DFT results

hybrid DFT (HSE06) predicts that H at an interstitial site adjacent to an O self-interstitial in monoclinic zirconia (charge 0, spin 1/2, about C1 symmetry, nucleus: Zr with 8 O at 2.10 to 2.40 Å, 2.21 Å from the atom with the most spin) (remark: this charge is never the stable one; the sign means little, as η is near 1) has a quadrupolar coupling constant of ⁹¹Zr of -32.8 MHz and an asymmetry parameter η of 0.90.

r2SCAN+rVV10//rev-vdW-DF2 gives CHC adsorbed on Co/Si-terminated CoSi2(110) (1.21 nm² cell) (remark: not checked against measurements; the surface itself rearranges) an adsorbate formation energy averaged over the layer, 13.2 nm⁻², with chemical potentials set by CH4(g) and H2(g) of 4.33 eV.